| crystal | case | theory | remark | O 1s BE shift (initial state only) vs. mean O BE of the defect-free film [eV] | initial-state O 1s core-level binding energy shift relative to the same atom in the defect-free structure [eV] |
|---|---|---|---|---|---|
| amorphous InGaZnO4 of low density (4.75 g/cm³) | O atom (of a hydroxyl; neighbours Ga at 1.85 Å (which has 4 O), Zn at 1.93 Å (4 O); H at 1.014 Å; 1.01 Å from the defect) at interstitial H (charge -1; as a hydroxyl; nearest metals Ga at 2.3 Å, Zn at 2.5 Å, Ga at 2.7 Å, Ga at 2.8 Å and Zn at 3.0 Å) | r2SCAN | not checked against measurements; a learned potential made the glass; it may ionize in a larger cell; metals trap two of the electrons, and in HSE06 such forms are almost never as stable as charge +1; includes a lasting rearrangement of the glass; without the cell's charged background, about 0.2 eV higher per unit of positive charge; with the core hole its sign may differ | 0.24 | 0.54 |